DFT results

Within LDA on r2SCAN geometries, slip by 1/2[1-10] on the (111) plane in ZnTe (space group F-43m, #216) (shuffle set, free-hole concentration of 2×10²⁰ cm⁻³) (remark: not checked against measurements) is found to have a unstable stacking fault energy (relaxed only along the normal) of 765 mJ/m².